Q: What does DFT-PBE give for Al₂CS in R3̄m, rhombohedral (+0.5% uniaxial strain along [1-100])?
A: The average transverse strain is -0.070 %.

Task: estimate the DFT-r2SCAN result for Ba₂ZrPbO₆ in P4/mmm, tetragonal (remark: doubtful).
Answer: reciprocal of the direction-averaged inverse hole effective mass 0.599 mₑ

Task: estimate the DFT-HSE06 result for GeSi₂ in P3m1, trigonal.
Answer: calculated Eg^dir 1.169 eV

Task: estimate the DFT-PBE result for GaSc4Al2N7 in I4mm.
Answer: atomic volume 10.6 Å3/atom

Task: estimate the DFT (LDA) result for Fe₂Pt₃Ni₃ in Pmmm, orthorhombic.
Answer: calculated band gap 0.00 eV

Q: What does rVV10 give for SnMoTe₄ in P6̄m2, hexagonal?
A: The density is 6.795 g/cc, the average nearest-neighbor distance is 2.965 Å, the lattice parameter a is 3.677 Å, the c-axis lattice parameter is 15.13 Å and the avg. NN distance at the Te site (3 neighbors) is 2.965 Å.

Task: estimate the DFT (LDA) result for W3VS7Se in P3m1 (+1.2% biaxial strain in the (0001) plane).
Answer: magnetization M 0.04 Bohr magnetons per atom

Task: estimate the PBE+D3(BJ) result for AlBP₂ in P6̄m2, hexagonal.
Answer: density 1.804 g/cc, average nearest-neighbor distance 2.092 Å, lattice parameter a 3.624 Å, c-axis lattice parameter 8.074 Å and avg. NN distance at the P site (3 neighbors) 2.092 Å

When unstrained AlN (wurtzite, P63mc) is measured, the band gap is 6.2 eV (298 K).
Q: What does B3LYP give for layered hexagonal AlN in P6₃/mmc, hexagonal (+2.4% uniaxial strain along [0001], other dimensions held)?
A: The calculated band gap is 4.90 eV.

Q: What does DFT-PBE give for YAgO₂ in P6̄m2, hexagonal (started as P3m1)?
A: The density is 5.821 g/cc, the average nearest-neighbor distance is 2.321 Å, the lattice parameter a is 4.021 Å, the c-axis lattice parameter is 4.662 Å and the min. NN distance for Ag is 2.321 Å.

Q: What does DFT-PBEsol give for Sc₂AlGaSb₄ in P4/mmm, tetragonal?
A: The N(E) within ~0.2 eV of EF is 0.509 states/eV per atom.

Task: estimate the DFT (LDA) result for Ge₂C₃ in R3̄m, rhombohedral (at 4.5 GPa).
Answer: atomic volume 10.2 Å3/atom